Relaxed structures from a DFT study of Co on Ga's site at the perfect basal screw dislocation in GaN (P63mc)

They can include metastable forms and reference structures, such as a clean host or a free molecule. Learned potentials proposed many of the starting structures, and made any amorphous part.

The defect in the dipole's cell (CoGa287N288, charge +1, net moment 3 μB), relaxed in r2SCAN:
576
Lattice="16.6421 -15.5336 1.5917 16.5744 15.5336 -1.592 0 0 12.7345" pbc="T T T"
N 23.27 7.443 -0.684
Ga 10.366 8.077 -0.63
N 12.208 7.451 -0.475
Ga 21.432 8.094 -0.515
N 21.437 10.045 -0.494
Ga 12.213 10.657 -0.488
N 21.429 4.88 -0.408
Ga 12.22 5.498 -0.418
N 17.74 7.459 -0.408
Ga 15.899 8.09 -0.4
N 15.901 10.041 -0.402
Ga 17.741 10.68 -0.396
Ga 21.395 2.935 -0.253
N 15.906 4.865 -0.315
Ga 17.741 5.509 -0.325
N 17.734 12.631 -0.32
Ga 15.898 13.263 -0.295
N 12.204 2.264 -0.185
N 17.727 2.275 -0.139
Ga 15.892 2.915 -0.148
N 15.931 -0.318 0.135
Ga 17.757 0.329 0.109
N 21.444 -0.319 0.191
Ga 12.241 0.318 0.18
Ga 23.229 0.372 0.217
N 3.858 2.276 0.21
Ga 29.741 2.908 0.199
N 17.77 -2.902 0.322
Ga 15.929 -2.268 0.298
N 12.246 -2.92 0.39
Ga 21.458 -2.272 0.414
N 10.43 -0.323 0.378
N 25.999 2.225 0.354
Ga 10.413 -2.267 0.533
N 23.302 -2.881 0.629
Ga 7.609 2.905 0.562
N 7.612 4.856 0.612
Ga 26.05 5.478 0.64
N 10.403 -5.503 0.657
Ga 23.307 -4.849 0.654
N 27.013 -5.501 0.935
Ga 6.702 -4.847 0.941
N 9.43 7.446 0.949
Ga 24.204 8.084 0.887
N 6.691 -2.893 0.967
Ga 27.018 -2.313 1.049
Ga 24.212 2.902 1.032
N 24.219 4.846 0.984
Ga 9.443 5.49 0.964
N 20.503 7.462 1.092
Ga 13.136 8.084 1.124
N 13.138 10.037 1.111
Ga 20.506 10.68 1.115
N 28.853 -2.922 1.207
Ga 4.855 -2.269 1.177
N 9.392 2.25 1.242
N 13.148 4.861 1.198
Ga 20.501 5.516 1.187
N 14.976 7.454 1.192
Ga 18.662 8.096 1.177
N 18.665 10.046 1.187
Ga 14.98 10.671 1.193
N 27 -0.363 1.264
Ga 6.644 0.352 1.319
N 18.667 4.872 1.273
Ga 14.983 5.502 1.264
N 14.976 12.623 1.281
Ga 18.66 13.268 1.28
N 4.837 -0.318 1.393
Ga 28.844 0.314 1.45
N 20.475 2.276 1.381
Ga 13.136 2.912 1.397
Ga 18.646 2.923 1.43
N 32.532 -0.32 1.461
Ga 1.149 0.328 1.483
N 14.97 2.271 1.459
N 14.995 -13.267 1.73
N 18.696 -0.315 1.726
Ga 15.001 0.322 1.709
Ga 20.516 0.343 1.738
Ga 18.678 -12.611 1.755
N 13.177 -0.323 1.787
N 28.81 2.249 1.786
Ga 4.794 2.927 1.841
N 18.695 -10.661 1.914
Ga 15.012 -10.032 1.926
N 15.008 -2.91 1.906
Ga 18.691 -2.266 1.905
N 13.173 -10.683 1.995
Ga 20.533 -10.02 2
N 15.005 -8.084 1.995
Ga 18.693 -7.438 2.009
N 18.698 -5.487 1.998
Ga 15.007 -4.859 1.994
N 20.533 -2.898 2.008
Ga 13.17 -2.272 1.955
N 24.365 -0.283 1.988
Ga 9.445 0.32 1.96
N 6.589 2.244 2.026
Ga 26.983 2.854 1.952
N 20.533 -8.069 2.095
Ga 13.165 -7.451 2.065
N 13.17 -5.503 2.078
Ga 20.536 -4.853 2.071
N 9.466 -8.105 2.242
N 9.463 -2.906 2.167
Ga 24.261 -2.261 2.224
N 26.982 4.805 2.198
Ga 6.662 5.49 2.194
Ga 24.233 -7.452 2.299
N 24.24 -5.493 2.266
Ga 9.472 -4.855 2.26
N 7.635 -5.496 2.51
Ga 26.078 -4.878 2.516
Ga 7.641 -2.254 2.548
N 23.271 7.438 2.5
N 26.068 -2.922 2.601
N 10.388 4.854 2.596
Ga 23.272 5.488 2.586
Ga 10.366 8.08 2.556
N 12.207 7.452 2.708
Ga 21.433 8.093 2.669
N 21.437 10.044 2.69
Ga 12.21 10.669 2.695
N 3.922 -2.901 2.768
Ga 29.787 -2.278 2.824
N 7.687 -0.311 2.759
Co 26.053 0.313 2.827
N 23.21 2.247 2.756
Ga 10.378 2.908 2.832
N 21.433 4.875 2.777
Ga 12.22 5.499 2.765
N 17.74 7.458 2.776
Ga 15.9 8.09 2.784
N 15.902 10.041 2.783
Ga 17.742 10.68 2.788
Ga 21.403 2.928 2.933
N 15.906 4.865 2.869
Ga 17.741 5.509 2.859
N 17.735 12.631 2.864
Ga 15.9 13.265 2.889
N 2.076 -0.315 3.05
N 29.79 -0.328 3.002
Ga 3.902 0.34 3.033
N 12.204 2.264 2.998
N 17.727 2.274 3.043
Ga 15.893 2.915 3.035
Ga 31.619 0.323 3.071
N 17.754 -13.26 3.324
Ga 15.926 -12.618 3.335
N 15.933 -0.318 3.317
Ga 17.759 0.328 3.291
N 21.492 -0.315 3.367
Ga 12.241 0.318 3.363
N 3.859 2.276 3.393
Ga 29.747 2.918 3.383
N 15.935 -10.671 3.503
Ga 17.773 -10.025 3.512
N 17.77 -2.902 3.505
Ga 15.929 -2.268 3.481
Ga 23.298 0.366 3.454
N 21.462 -10.655 3.593
Ga 12.243 -10.047 3.61
N 17.769 -8.075 3.594
Ga 15.929 -7.442 3.586
N 15.933 -5.493 3.587
Ga 17.771 -4.854 3.581
N 12.245 -2.919 3.573
Ga 21.468 -2.27 3.595
N 10.43 -0.323 3.561
N 25.99 2.172 3.576
N 12.233 -8.097 3.664
Ga 21.465 -7.44 3.701
N 21.473 -5.483 3.678
Ga 12.243 -4.865 3.674
Ga 10.413 -2.267 3.717
Ga 7.609 2.905 3.746
Ga 10.397 -7.45 3.816
N 10.403 -5.502 3.839
Ga 23.31 -4.847 3.836
N 23.309 -2.88 3.804
N 7.612 4.856 3.795
Ga 26.049 5.49 3.821
N 23.302 -8.086 3.872
N 27.013 -5.497 4.121
Ga 6.702 -4.847 4.123
N 6.691 -2.893 4.15
Ga 9.443 5.491 4.148
N 9.43 7.447 4.133
Ga 24.202 8.087 4.07
Ga 27.015 -2.271 4.209
N 24.224 4.841 4.172
N 27.048 -0.279 4.349
Ga 24.189 2.9 4.254
N 20.502 7.461 4.275
Ga 13.135 8.087 4.306
N 13.137 10.04 4.291
Ga 20.506 10.681 4.298
N 28.844 -2.905 4.385
Ga 4.855 -2.269 4.36
N 9.392 2.25 4.426
N 13.147 4.861 4.381
Ga 14.982 5.503 4.447
Ga 20.5 5.514 4.37
N 14.975 7.455 4.375
Ga 18.662 8.096 4.361
N 18.666 10.046 4.371
Ga 14.978 10.674 4.375
Ga 6.644 0.352 4.503
N 18.667 4.87 4.456
N 14.973 12.626 4.463
Ga 18.66 13.268 4.464
N 4.837 -0.318 4.577
N 32.537 -0.318 4.646
Ga 28.881 0.336 4.604
N 14.97 2.271 4.641
N 20.475 2.272 4.562
Ga 13.135 2.912 4.58
Ga 18.647 2.921 4.612
Ga 1.152 0.329 4.668
N 14.998 -13.264 4.913
Ga 18.679 -12.611 4.938
N 18.702 -0.316 4.903
Ga 15.001 0.322 4.891
Ga 20.526 0.338 4.914
N 13.177 -0.323 4.97
N 28.808 2.268 4.967
Ga 4.794 2.928 5.025
N 18.696 -10.661 5.097
Ga 15.016 -10.029 5.107
N 15.009 -2.91 5.089
Ga 13.17 -2.271 5.138
Ga 18.695 -2.267 5.086
Ga 9.445 0.32 5.144
N 13.177 -10.676 5.176
Ga 20.533 -10.02 5.183
N 15.006 -8.081 5.178
Ga 13.165 -7.449 5.246
Ga 18.693 -7.438 5.192
N 18.699 -5.487 5.181
Ga 15.007 -4.859 5.177
N 20.537 -2.899 5.187
N 24.316 -0.304 5.2
N 6.589 2.244 5.209
Ga 26.99 2.92 5.16
N 20.533 -8.069 5.278
N 13.17 -5.502 5.259
Ga 20.538 -4.854 5.253
N 9.464 -8.097 5.422
N 24.246 -5.483 5.449
Ga 9.472 -4.855 5.444
N 9.463 -2.906 5.351
Ga 24.251 -2.253 5.412
N 26.995 4.851 5.373
Ga 6.662 5.491 5.376
Ga 24.236 -7.446 5.483
N 7.635 -5.494 5.693
Ga 26.083 -4.851 5.696
Ga 7.641 -2.254 5.731
N 23.27 7.442 5.682
Ga 10.365 8.085 5.737
N 26.081 -2.882 5.777
N 10.388 4.853 5.779
Ga 23.268 5.493 5.774
N 7.687 -0.311 5.943
N 23.194 2.242 5.944
Ga 12.219 5.501 5.948
N 12.206 7.454 5.89
Ga 21.431 8.094 5.852
N 21.437 10.045 5.873
Ga 12.212 10.668 5.88
N 3.922 -2.901 5.952
Ga 29.781 -2.273 6.008
Ga 26.045 0.339 6.015
Ga 10.378 2.908 6.015
N 21.43 4.875 5.961
Ga 17.74 5.509 6.041
N 17.739 7.458 5.959
Ga 15.899 8.091 5.968
N 15.9 10.042 5.965
Ga 17.74 10.68 5.971
N 17.734 12.631 6.047
Ga 21.393 2.928 6.121
N 15.906 4.865 6.052
Ga 15.897 13.264 6.073
N 2.076 -0.315 6.235
N 29.783 -0.322 6.18
Ga 3.902 0.341 6.218
N 12.204 2.263 6.181
N 17.727 2.273 6.225
Ga 15.893 2.915 6.218
Ga 31.615 0.323 6.255
N 17.756 -13.259 6.508
Ga 15.928 -12.616 6.519
N 15.934 -0.318 6.498
Ga 12.241 0.318 6.546
Ga 17.762 0.327 6.47
N 21.453 -0.321 6.561
Ga 23.252 0.349 6.639
N 3.859 2.276 6.577
Ga 29.748 2.919 6.574
N 15.935 -10.669 6.686
Ga 17.773 -10.024 6.695
N 17.771 -2.903 6.686
Ga 15.93 -2.268 6.663
N 10.43 -0.323 6.745
N 25.996 2.249 6.729
N 21.462 -10.654 6.776
Ga 12.256 -10.03 6.793
N 12.238 -8.085 6.847
N 17.77 -8.075 6.777
Ga 15.93 -7.441 6.769
N 15.933 -5.492 6.77
Ga 17.771 -4.854 6.764
N 12.246 -2.919 6.756
Ga 21.462 -2.273 6.782
Ga 21.464 -7.442 6.884
N 21.471 -5.486 6.861
Ga 12.243 -4.865 6.857
Ga 10.413 -2.267 6.9
Ga 7.609 2.905 6.929
Ga 10.399 -7.449 7
N 10.403 -5.5 7.022
Ga 23.308 -4.849 7.021
N 23.304 -2.89 6.99
N 7.612 4.856 6.978
Ga 26.048 5.496 7.008
N 23.302 -8.085 7.053
N 27.011 -5.49 7.301
Ga 6.701 -4.846 7.307
N 6.69 -2.892 7.333
Ga 9.443 5.491 7.33
N 9.43 7.446 7.315
Ga 24.201 8.09 7.254
Ga 27.027 -2.269 7.424
Ga 24.208 2.91 7.411
N 24.219 4.854 7.354
Ga 4.854 -2.269 7.544
N 20.502 7.462 7.458
Ga 13.136 8.085 7.49
Ga 18.661 8.096 7.544
N 13.138 10.036 7.476
Ga 20.505 10.682 7.482
N 28.855 -2.916 7.571
N 27.042 -0.322 7.576
N 9.392 2.25 7.609
N 13.147 4.861 7.564
N 18.665 4.872 7.639
Ga 14.982 5.502 7.63
Ga 20.498 5.516 7.554
N 14.976 7.454 7.559
N 18.664 10.046 7.554
Ga 14.977 10.673 7.559
N 14.974 12.624 7.648
Ga 18.658 13.268 7.648
Ga 6.644 0.352 7.687
N 20.468 2.274 7.749
N 4.836 -0.318 7.761
N 32.533 -0.319 7.83
Ga 28.854 0.321 7.788
N 14.97 2.27 7.824
Ga 13.135 2.912 7.763
Ga 18.642 2.922 7.797
Ga 1.149 0.329 7.852
N 14.999 -13.264 8.095
Ga 18.68 -12.611 8.122
N 18.687 -0.317 8.09
Ga 15.002 0.322 8.073
Ga 20.506 0.339 8.101
N 28.81 2.263 8.15
N 13.178 -0.323 8.153
Ga 4.793 2.927 8.209
N 18.695 -10.661 8.281
Ga 15.017 -10.028 8.292
N 15.01 -2.909 8.272
Ga 13.171 -2.271 8.321
Ga 18.691 -2.268 8.271
Ga 9.445 0.32 8.327
Ga 26.988 2.912 8.325
N 13.179 -10.673 8.36
Ga 20.533 -10.02 8.367
N 15.007 -8.08 8.362
Ga 13.168 -7.445 8.432
Ga 18.693 -7.439 8.376
N 13.171 -5.499 8.444
N 18.697 -5.488 8.365
Ga 15.008 -4.858 8.361
Ga 20.536 -4.856 8.437
N 20.532 -2.902 8.373
N 24.302 -0.311 8.377
N 6.589 2.245 8.393
N 20.533 -8.071 8.461
N 9.463 -2.905 8.534
N 9.464 -8.091 8.606
N 24.242 -5.49 8.634
Ga 9.472 -4.854 8.628
Ga 24.249 -2.259 8.594
N 26.995 4.85 8.556
Ga 6.662 5.489 8.56
Ga 24.235 -7.449 8.667
N 7.634 -5.492 8.877
Ga 26.079 -4.858 8.883
Ga 7.641 -2.254 8.915
N 23.269 7.446 8.866
Ga 10.366 8.08 8.921
N 26.073 -2.902 8.972
N 10.388 4.853 8.963
Ga 23.268 5.496 8.955
Ga 21.431 8.096 9.035
N 3.921 -2.9 9.135
N 7.687 -0.31 9.126
N 23.196 2.245 9.115
N 21.429 4.878 9.144
Ga 12.22 5.499 9.132
N 12.207 7.451 9.074
N 17.739 7.459 9.143
N 15.9 10.042 9.15
N 21.436 10.046 9.057
Ga 12.211 10.663 9.062
Ga 29.781 -2.275 9.192
Ga 26.05 0.319 9.189
Ga 10.378 2.908 9.199
N 15.905 4.865 9.235
Ga 17.739 5.509 9.225
Ga 15.899 8.091 9.151
Ga 17.74 10.68 9.155
N 17.732 12.632 9.232
Ga 21.396 2.931 9.3
Ga 15.895 13.264 9.257
N 2.072 -0.315 9.421
N 29.779 -0.324 9.366
Ga 3.899 0.34 9.402
Ga 31.607 0.322 9.439
N 12.205 2.263 9.365
N 17.724 2.274 9.41
Ga 15.891 2.915 9.402
N 17.755 -13.259 9.691
Ga 15.927 -12.617 9.703
N 15.929 -0.318 9.684
N 21.445 -0.32 9.744
Ga 12.241 0.318 9.73
Ga 17.754 0.328 9.656
Ga 15.929 -2.268 9.848
Ga 23.243 0.355 9.8
N 3.858 2.276 9.761
Ga 29.745 2.914 9.752
N 15.936 -10.669 9.871
Ga 17.773 -10.024 9.879
Ga 17.771 -4.854 9.948
N 12.246 -2.918 9.94
N 17.769 -2.903 9.871
N 10.43 -0.323 9.928
N 25.998 2.242 9.906
N 21.461 -10.655 9.961
Ga 12.253 -10.03 9.977
N 12.239 -8.084 10.031
N 17.77 -8.075 9.961
Ga 15.93 -7.442 9.954
N 15.933 -5.492 9.955
N 21.468 -5.488 10.046
Ga 12.244 -4.864 10.042
Ga 21.459 -2.273 9.965
Ga 21.463 -7.443 10.068
Ga 10.413 -2.267 10.084
Ga 7.609 2.904 10.113
N 23.301 -8.088 10.237
Ga 10.399 -7.447 10.184
N 10.404 -5.499 10.207
Ga 23.305 -4.851 10.202
N 23.298 -2.893 10.174
N 7.611 4.855 10.162
Ga 26.05 5.494 10.189
Ga 24.202 8.089 10.437
N 27.012 -5.499 10.486
Ga 6.701 -4.845 10.491
N 6.69 -2.892 10.517
N 24.22 4.853 10.534
Ga 9.442 5.489 10.514
N 9.429 7.445 10.499
Ga 27.023 -2.277 10.607
Ga 24.214 2.91 10.577
N 20.502 7.463 10.642
Ga 4.854 -2.269 10.728
N 13.148 4.86 10.748
Ga 20.498 5.517 10.736
N 14.976 7.453 10.743
Ga 13.136 8.083 10.673
Ga 18.661 8.097 10.728
N 13.138 10.034 10.66
N 18.665 10.046 10.738
Ga 14.977 10.673 10.743
Ga 20.506 10.681 10.666
N 28.852 -2.92 10.756
N 27.036 -0.33 10.781
N 9.392 2.25 10.793
N 18.665 4.873 10.823
Ga 14.982 5.502 10.814
N 14.971 12.625 10.833
Ga 18.659 13.268 10.831
N 4.836 -0.318 10.944
Ga 6.644 0.352 10.87
N 20.468 2.276 10.931
Ga 13.135 2.912 10.947
N 32.523 -0.319 11.019
Ga 1.143 0.328 11.038
Ga 28.846 0.317 10.97
N 14.97 2.271 11.01
Ga 18.642 2.924 10.98
N 14.999 -13.264 11.279
Ga 18.678 -12.612 11.307
N 13.177 -0.323 11.338
N 18.684 -0.317 11.275
Ga 15 0.322 11.259
Ga 20.5 0.342 11.282
N 28.809 2.258 11.333
Ga 4.793 2.927 11.393
N 13.178 -10.676 11.544
N 18.695 -10.661 11.466
Ga 15.015 -10.03 11.476
N 15.007 -8.082 11.546
N 18.697 -5.488 11.549
Ga 15.008 -4.858 11.545
N 15.009 -2.909 11.457
Ga 13.17 -2.272 11.506
Ga 18.69 -2.267 11.456
Ga 9.445 0.32 11.511
Ga 26.986 2.905 11.498
Ga 20.533 -10.021 11.551
N 20.533 -8.07 11.646
Ga 13.167 -7.447 11.616
Ga 18.692 -7.439 11.56
N 13.17 -5.5 11.628
Ga 20.536 -4.855 11.62
N 20.531 -2.901 11.558
N 24.297 -0.316 11.555
N 6.589 2.244 11.577
N 9.463 -2.906 11.718
N 26.992 4.842 11.74
Ga 6.662 5.489 11.743
N 9.464 -8.092 11.79
N 24.239 -5.491 11.818
Ga 9.472 -4.855 11.812
Ga 24.244 -2.261 11.773
Ga 24.233 -7.451 11.85
N 7.634 -5.492 12.061
Ga 26.078 -4.869 12.064
Ga 7.641 -2.255 12.099
N 10.388 4.853 12.147
Ga 23.27 5.493 12.136
N 26.067 -2.912 12.154
N 3.921 -2.901 12.319
N 7.687 -0.311 12.31
N 23.196 2.253 12.294
Ga 29.777 -2.281 12.374
Ga 26.032 0.317 12.368
Ga 10.378 2.908 12.383
N 2.074 -0.316 12.601
N 29.753 -0.328 12.564
Ga 3.901 0.34 12.584
Ga 31.598 0.32 12.629
N 17.753 -13.26 12.876
Ga 15.924 -12.619 12.887
N 15.934 -10.671 13.056
N 21.461 -10.655 13.144
Ga 17.771 -10.025 13.064
N 17.769 -8.075 13.145
Ga 15.929 -7.443 13.138
N 15.933 -5.493 13.139
Ga 17.77 -4.854 13.132
Ga 12.251 -10.036 13.16
N 12.238 -8.089 13.214
N 21.47 -5.484 13.23
Ga 12.243 -4.866 13.226
Ga 21.464 -7.441 13.252
N 23.3 -8.088 13.421
Ga 10.398 -7.453 13.369
